We ran MACE-MPA-0 (machine-learned potential) on the (11-20) surface of CdHg4S5 in R3m (4.1 Å film) and found that its surface energy is 0.14 J/m².